Within optB86b-vdW on r2SCAN geometries, Ir on Ti's site in TiB2 (space group P6/mmm) (remark: not checked against measurements; may not be converged with the cell's size) is found to have a heat of solution of iridium (references: bulk Ir and bulk Ti) of 5.11 eV.